First-principles data

According to DFT-HSE06, NaH (space group P63mc) (on the lattice of AgH) has a calculated band gap of 5.24 eV.
At the r2SCAN+rVV10 level, GeC2N2Se2 (space group P-1) shows a heat of formation of 0.31 eV atom⁻¹.
According to DFT-PBEsol, CoNb6 (space group I4/mmm) (+1.5% uniaxial strain along [001]) has a mean atomic volume of 16.5 Å³/atom.
At the DFT-PBEsol level, Fr2KGaCl6 (space group Fm-3m) shows a heat of formation of -1.69 eV atom⁻¹.
At the B1WC level, HfSeTe (space group I212121) shows a calculated band gap of 2.10 eV.
At the DFT-PBEsol level, CdIn4Sb4Se (space group R3m) shows a heat of formation of -0.15 eV atom⁻¹.
According to DFT-r2SCAN, In3Ga4P6As (space group Cm) (-2.25% biaxial strain in the (100) plane, other dimensions held) has a calculated smallest direct gap of 1.615 eV.
At the PBEsol+SOC level, AmOCl (space group P4/nmm) (remark: doubtful) shows a DOS near E_F (about ±0.2 eV) of 1.560 states/eV per atom.
At the LAK level, Ba2IrPtO6 (space group Fm-3m) shows a heat of formation of -1.67 eV atom⁻¹.
According to DFT-PBEsol, Zr3VSb2As2 (space group P-6m2) has a magnetic moment per atom of 0.11 μB/atom.
At the GW (G0W0@LDA) level, Ba2TlPCl2 (space group P-6m2) (-2.25% uniaxial strain along [1-100], other dimensions held) shows a calculated smallest direct gap of 1.413 eV.
According to DFT (LDA), GaNbO4 (space group C2/m) has a calculated band gap of 3.67 eV.